DFT results

| formula | space group | case | method | result |
|---|---|---|---|---|
| SnGe | P3m1 | (0001)-plane biaxial strain: +2% | GFN1-xTB (tight binding) | elastic strain energy 6.990 meV per atom; average in-plane stress (σxx + σyy)/2 (tensile > 0) 1.933 GPa |
| HfMoW2S8 | P3m1 | - | optB88-vdW | density of states N(E) averaged over approximately EF ± 0.4 eV 0.106 states/eV per atom |
| InGa3Al2N6 | P3m1 | +2% biaxial strain in the (11-20) plane | HSE06@PBE | calculated direct band gap 1.912 eV |
| Mg2TeS | P4/mmm | - | PBEsol | calculated band gap 0.91 eV |